First-principles data

| crystal | symmetry | method | DOS within ~0.4 eV of EF [states/eV per atom] |
|---|---|---|---|
| rhombohedral Mg4YCu2 | R-3m, no. 166 | rMS-RPBEl | 0.375 |